Simulation summary

With SevenNet-l3i5 (machine-learned potential), we obtain for PtIrSi2 (space group P21/m, no. 11) a B_0 of 178 GPa.

Calculations on Zr4S3Se3Te2 (space group Pm, no. 6) with PBE+D3(BJ) yield a calculated energy band gap of 0.00 eV.